Computed values

ordered Sc$_{0.5}$Ga$_{0.5}$N (space group P3m1, No. 156), external pressure of 3 GPa
functional: GGA-PBE
mean atomic volume: 12.9 Å^3/atom

ZrSe$_{2}$ (space group Pca2$_{1}$, No. 29)
functional: r²SCAN+D3(BJ)
mean atomic volume: 23.0 Å^3/atom